formula & symmetry & case & theory & remark & result \\
\hline
Ag1 Ti2 Zr3 & P4/mmm, No. 123 & - & AM05 & - & electronic density of states near the Fermi level (within about 0.4 eV) 1.120 states/eV per atom \\
Y2Zn4GaAl3 & P-4m2 & neutral Y vacancy, 30-atom cell & r2SCAN+SOC & - & electronic density of states near the Fermi level (within about 0.4 eV) 0.298 states/eV per atom \\
Co2 Fe1 Mn1 Ni4 & P4/mmm, No. 123 & Ag-for-Co substitution (next to 4 Mn and 8 Ni), substituted fraction x = 1/8 & DFT (r2SCAN) & doubtful: the run may have ended in a false, metastable or unconverged electronic or spin state & electronic density of states near the Fermi level (within about 0.4 eV) 0.619 states/eV per atom; net spin magnetisation per cell 49.36 μB \\
La1 Mg2 & P6₃/mmc, No. 194 & Pb-for-Mg substitution (site 1 of 2), substituted fraction x = 1/24 & r2SCAN-L & - & electronic density of states near the Fermi level (within about 0.4 eV) 1.052 states/eV per atom \\
Au4 Lu1 & I4/m, No. 87 & - & DFT (r2SCAN) & - & electronic density of states near the Fermi level (within about 0.4 eV) 0.252 states/eV per atom \\
Al1 Co2 Si2 & P-3m1, No. 164 & Mg-for-Co substitution, substituted fraction x = 1/12 & DFT (r2SCAN) & - & electronic density of states near the Fermi level (within about 0.4 eV) 0.253 states/eV per atom \\
Zr6Pb2O & P4/mnc & neutral Zr vacancy (site 1 of 2), 36-atom cell & DFT (PBEsol) & - & electronic density of states near the Fermi level (within about 0.4 eV) 0.805 states/eV per atom \\
D022 VPt3 & I4/mmm & Cu substituting for Pt (site 2 of 2), 1 in 24 & r2SCAN+rVV10 & - & electronic density of states near the Fermi level (within about 0.4 eV) 0.807 states/eV per atom; spin polarization near the Fermi level 37.35 %; net spin magnetisation per cell 8.253 μB; highest spin moment of any atom 1.370 μB \\
Ir1 Ta1 & I4₁/amd, No. 141 & Ti-for-Ta substitution, substituted fraction x = 1/18 & DFT (PBEsol) & - & electronic density of states near the Fermi level (within about 0.4 eV) 0.594 states/eV per atom \\
Ru6 Ti5 Zn1 & Immm, No. 71 & neutral Ru-site vacancy (next to 6 Ru, 6 Ti and 2 Zn), calculated in a cell of 24 atoms & DFT (r2SCAN) & - & electronic density of states near the Fermi level (within about 0.4 eV) 0.475 states/eV per atom \\
Al8 Mg1 Ni4 & C2/m, No. 12 & neutral antisite Mg on the Ni sublattice, calculated in a cell of 26 atoms & DFT (PBEsol) & - & electronic density of states near the Fermi level (within about 0.4 eV) 0.306 states/eV per atom \\
Ti6CSb & R-3 & Pb substituting for Sb, 1 in 4 & DFT (r2SCAN) & - & electronic density of states near the Fermi level (within about 0.4 eV) 0.727 states/eV per atom \\
Zr3Ti4N7 & R-3m & C substituting for N (site 4 of 4), 4.76% C & DFT (PBEsol) & - & electronic density of states near the Fermi level (within about 0.4 eV) 0.372 states/eV per atom \\
ordered Ta₀.₅Nb₀.₅Mo & Pmmm, No. 47 & neutral antisite Ta on the Mo sublattice (next to 4 Mo and 4 Nb), calculated in a cell of 32 atoms & DFT (r2SCAN) & - & electronic density of states near the Fermi level (within about 0.4 eV) 0.730 states/eV per atom \\
Mg1 Pd2 Y3 & P4/mmm, No. 123 & - & LAK & - & electronic density of states near the Fermi level (within about 0.4 eV) 0.653 states/eV per atom \\
Ca1 La4 Se5 & I4/m, No. 87 & Te-for-Se substitution (next to 1 Ca and 5 La), substituted fraction x = 1/15 & DFT (r2SCAN) & - & electronic density of states near the Fermi level (within about 0.4 eV) 0.515 states/eV per atom \\
C4 Nb2 Ti1 W1 & R3m, No. 160 & neutral C-site vacancy (next to 6 Nb), calculated in a cell of 32 atoms & DFT (PBEsol) & - & electronic density of states near the Fermi level (within about 0.4 eV) 0.364 states/eV per atom \\
Ag1 Pd1 Pt2 Sc4 & R-3m, No. 166 & neutral antisite Sc on the Pt sublattice, calculated in a cell of 32 atoms & DFT (PBEsol) & - & electronic density of states near the Fermi level (within about 0.4 eV) 0.853 states/eV per atom \\
Co1 Ru3 Si5 W1 & P4mm, No. 99 & Fe-for-Ru substitution (next to 1 Co, 4 Ru, 8 Si and 1 W), substituted fraction x = 1/12 & DFT (r2SCAN) & - & electronic density of states near the Fermi level (within about 0.4 eV) 0.448 states/eV per atom \\
Al8 Mo2 Ti1 & Cm, No. 8 & neutral Al-site vacancy (site 8 of 8), calculated in a cell of 33 atoms & hybrid DFT (HSE06) & - & electronic density of states near the Fermi level (within about 0.4 eV) 0.259 states/eV per atom \\
Co2 Hf1 Si2 & I4/mmm, No. 139 & Ir-for-Hf substitution, 11.1% Ir substitution & HISS & - & electronic density of states near the Fermi level (within about 0.4 eV) 0.267 states/eV per atom \\
Au2 Ca1 Pd3 & P6/mmm, No. 191 & Cd-for-Ca substitution, substituted fraction x = 1/6 & DFT (r2SCAN) & - & electronic density of states near the Fermi level (within about 0.4 eV) 0.530 states/eV per atom \\
Al1 Cu7 & Fm-3m, No. 225 & neutral antisite Cu on the Al sublattice, calculated in a cell of 32 atoms & HISS & - & electronic density of states near the Fermi level (within about 0.4 eV) 0.213 states/eV per atom \\
Au1 La1 Pd2 & Pmma, No. 51 & Ba-for-La substitution, substituted fraction x = 1/8 & r2SCAN+D3(BJ) & - & electronic density of states near the Fermi level (within about 0.4 eV) 0.346 states/eV per atom \\
Al5 V4 & I4/mmm, No. 139 & Mn-for-vanadium substitution, substituted fraction x = 1/12 & BEEF-vdW & - & electronic density of states near the Fermi level (within about 0.4 eV) 0.786 states/eV per atom; spin polarization near the Fermi level 2.60 %; net spin magnetisation per cell 3.007 μB; highest spin moment of any atom 2.830 μB \\
Ga3 Ir2 La2 & C2/m, No. 12 & - & DFT (r2SCAN) & - & electronic density of states near the Fermi level (within about 0.4 eV) 0.537 states/eV per atom; GH 36.22 GPa; modulus of elasticity (Hill average) 97.70 GPa; ν_VRH 0.349; longitudinal wave speed cL in a polycrystal 3.948 km/s; polycrystalline transverse sound velocity 1.903 km/s \\
La3CoSn & Pm-3m & Cu substituting for Co, 1 in 8 & DFT (PBEsol) & - & electronic density of states near the Fermi level (within about 0.4 eV) 0.764 states/eV per atom \\
Co7 Rh3 & P-6m2, No. 187 & - & DFT (PBEsol) & - & electronic density of states near the Fermi level (within about 0.4 eV) 1.173 states/eV per atom; spin polarization near the Fermi level -15.53 %; GH 119.5 GPa; modulus of elasticity (Hill average) 308.3 GPa; elastic stiffness coefficient c11 417.2 GPa; elastic stiffness coefficient c12 176.3 GPa \\
4Hb-TaSe2 & P63/mmc & Fe substituting for Ta (site 2 of 2), 1 in 12 & DFT (r2SCAN) & - & electronic density of states near the Fermi level (within about 0.4 eV) 0.416 states/eV per atom \\
SnGe11 & C222 & neutral Ge vacancy (site 5 of 5), 24-atom cell & hybrid DFT (HSE06) & - & electronic density of states near the Fermi level (within about 0.4 eV) 0.159 states/eV per atom \\
Ga2 Ge2 Y5 & Cm, No. 8 & - & r2SCAN+D3(BJ)-ATM & - & electronic density of states near the Fermi level (within about 0.4 eV) 0.635 states/eV per atom; mixing enthalpy with respect to C2/m Y₅Ga₄ and C2/m Y₅Ge₄ -22.47 meV atom⁻¹ \\
Pt4 Th3 & R-3, No. 148 & Ir-for-Pt substitution (site 3 of 3), 12.5% Ir substitution & hybrid DFT (HSE06) & - & electronic density of states near the Fermi level (within about 0.4 eV) 0.494 states/eV per atom \\